Calculated properties

Calculations on the (110) surface of BN (space group F-43m) (16.7 Å film) with r2SCAN meta-GGA (remark: doubtful: it includes the strain energy of another functional's geometry) yield a surface energy γ of 2.95 J/m². With PBE+D3(BJ), we obtain for InGaAlP3(010) surface (space group Imm2) (7.9 Å film) (remark: doubtful: it includes the strain energy of another functional's geometry) a surface energy γ of 0.97 J/m². With EAM (force field), we obtain for FeCo2Ni3(110) surface (space group P4mm) (6.9 Å film) a surface energy γ of 1.89 J/m². With PET-OMat-S (machine-learned potential), we obtain for CoCuGe2(100) surface (space group Pmn2_1) (5.2 Å film) a surface energy γ of 1.25 J/m². With DFT (PBEsol), we obtain for the (110) surface of FeCoNi2 (space group Pmmm) (8.0 Å film) a surface energy γ of 1.63 J/m². With DFT-LDA, we obtain for the (001) surface of γ-TiCu (space group P4/nmm) (5.9 Å film) (remark: doubtful: it includes the strain energy of another functional's geometry) a surface energy γ of 3.03 J/m². Calculations on ScAuGe(10-10) surface (space group P6_3mc) (14.9 Å film) with MACE-MPA-0 (machine-learned potential) yield a surface energy γ of 1.26 J/m². Calculations on the (110) surface of ZrTiSi4 (space group C2/m) (10.5 Å film) with DFT (PBEsol) yield a surface energy γ of 2.06 J/m². Calculations on the (110) surface of TiNiSi (space group F-43m) (3.9 Å film) with DFT (PBEsol) yield a surface energy γ of 2.47 J/m². Calculations on the (001) surface of AlSc2N3 (space group I4/mmm) (13.1 Å film) with DFT (PBE) yield a surface energy γ of 0.89 J/m². With CHGNet 0.3.0 (machine-learned potential), we obtain for Ga(001) surface (space group Cmce) (4.6 Å film) a surface energy γ of 0.35 J/m². Measurements on Ga (Cmce) find a mean surface energy of 0.77 J/m² (293 K). With DFT (PBEsol), we obtain for the (100) surface of TaNbN (space group P4/nmm) (4.7 Å film) a surface energy γ of 2.74 J/m². With r2SCAN meta-GGA, we obtain for PtNiGe(100) surface (space group Pmmn) (9.8 Å film) a surface energy γ of 1.22 J/m². With DFT (PBEsol), we obtain for rhombohedral GeTe(11-20) surface (4.2 Å film) (remark: doubtful: it includes the strain energy of another functional's geometry) a surface energy γ of 0.30 J/m². Calculations on the (110) surface of CoNiCu (space group I4mm) (5.3 Å film) with EAM (force field) yield a surface energy γ of 1.81 J/m². With DFT (PBE), we obtain for NdRh2Si2(100) surface (space group I4/mmm) (6.0 Å film) (remark: doubtful: it includes the strain energy of another functional's geometry) a surface energy γ of 1.87 J/m². Calculations on TiIrSi2(010) surface (space group Pmc2_1) (9.3 Å film) with LDA+SOC (remark: doubtful: it includes the strain energy of another functional's geometry) yield a surface energy γ of 1.96 J/m². With optB86b-vdW, we obtain for MoFe2B4(001) surface (space group Immm) (18.8 Å film) (remark: doubtful: it includes the strain energy of another functional's geometry) a surface energy γ of 2.83 J/m². Calculations on TiMoSi2(010) surface (space group P2_1/m) (4.0 Å film) with PET-OMat-S (machine-learned potential) yield a surface energy γ of 1.82 J/m². With DFT (PBEsol), we obtain for Ni2GeSi(100) surface (space group P2_1) (4.6 Å film) a surface energy γ of 0.89 J/m². Calculations on wurtzite InSb(10-10) surface (15.7 Å film) with DFT-LDA yield a surface energy γ of 0.45 J/m². With WC, we obtain for the (010) surface of TiSi (space group Cmmm) (6.3 Å film) (remark: doubtful: it includes the strain energy of another functional's geometry) a surface energy γ of 1.30 J/m². With SevenNet-0 (machine-learned potential), we obtain for NaNCO(11-20) surface (space group R3m) (6.9 Å film) a surface energy γ of 0.19 J/m². With PET-OMAD-S+D3(BJ) (machine-learned potential), we obtain for tetragonal LiBO2(110) surface (7.4 Å film) a surface energy γ of 1.29 J/m². With DFT (PBEsol), we obtain for InGaAlAs3(10-10) surface (space group P6_3mc) (7.1 Å film) a surface energy γ of 0.54 J/m². With DFT (PBE), we obtain for Au(110) surface (space group Fm-3m) (11.4 Å film) (remark: doubtful: it includes the strain energy of another functional's geometry) a surface energy γ of 0.87 J/m². Experimentally, Au (Fm-3m) has a mean surface energy of 1.35 J/m² (solid-vapor). Calculations on Cr3Si(110) surface (space group Fm-3m) (6.0 Å film) with DFT (PBEsol) (remark: doubtful) yield a surface energy γ of 2.73 J/m². With DFT (PBEsol), we obtain for GaAlNP(11-20) surface (space group P3m1) (6.9 Å film) a surface energy γ of 0.46 J/m². Calculations on Co3Ni2(001) surface (space group C2/m) (7.7 Å film) with PET-OMat-S (machine-learned potential) yield a surface energy γ of 2.63 J/m². Calculations on B1 AlAs(001) surface (10.5 Å film) with DFT (PBEsol) yield a surface energy γ of 0.47 J/m². With DFT (PBEsol), we obtain for the (100) surface of In3N2As (space group Imm2) (3.7 Å film) a surface energy γ of 0.65 J/m². With DFT (PBEsol), we obtain for the (10-11) surface of TiO2 (space group P3121) (3.9 Å film) (remark: doubtful: it includes the strain energy of another functional's geometry) a surface energy γ of 0.57 J/m². As measured, TiO2 (rutile, P42/mnm) has a mean surface energy of 2.2 J/m² (calorimetry).